DFT results

compound & symmetry & functional & result \\
\hline
Ge1 Hf2 Nb3 Si2 V1 & No. 38 & r2SCAN meta-GGA & average distance between V and its 12 nearest neighbours 2.869 Å \\
Ta8HfVB12 & C2/m & r2SCAN meta-GGA & average distance between V and its 12 nearest neighbours 2.447 Å; average distance between Hf and its 12 nearest neighbours 2.454 Å \\